DFT results

## Y8Pt8O27 in Pmm2
r2SCAN results
bulk modulus: 201 GPa

## BiMgS$_{8}$Sc$_{3}$Zn in R3m, No. 160, start: r²SCAN, carriers: holes
G₀W₀@r²SCAN, with spin-orbit coupling where it matters, at 300 K results
m*$_{DOS}$ (holes, G0W0): 4.49 m₀

## yttrium oxytungstate (Y$_{2}$WO$_{6}$) in P2$_{1}$2$_{1}$2$_{1}$, No. 19, gap: HSE06, wavelength: 193, period: 100, width: 30, height: 150
r²SCAN with the gap of HSE06, with independent particles results
film refractive index at 193 nm: 2.41
extinction coefficient k of the film at 193 nm: 1.18

## LaSTe$_{2}$ in I4$_{1}$/amd, No. 141
r²SCAN+rVV10 results
largest minus smallest principal plasma frequency: 7.73 eV

## In$_{2}$Sc$_{2}$SeTe$_{3}$ in R3m, No. 160
r2SCAN results
formation energy from the elements: -1.07 eV per atom

## Be$_{7}$Si$_{2}$Ti$_{3}$ in C2/m, No. 12
r2SCAN results
magnetic moment per atom: 0.00 μ_B/atom

## CdSiTe$_{4}$Tl$_{2}$ in I-42m, No. 121, temperature: 600, bands: hse06, carriers: electrons, doping: 19
strained cells' levels (r²SCAN, without spin-orbit coupling) results
electron deformation potential: 3.1 eV

## Ba$_{3}$GaN$_{3}$ in Pnma, No. 62, temperature: 300
r2SCAN results
κ$_{L}$,c(300 K) from DFT (r2SCAN) + phonon BTE: 0.96 W/m·K